Computed values

With MACE-MPA-0 (machine-learned potential), we obtain for KNa$_{3}$H$_{2}$O$_{2}$Cl$_{2}$ in No. 6 a speed of sound (shear waves, polycrystal) of 2.127 km/s and a Debye characteristic temperature from elastic data of 273.0 K.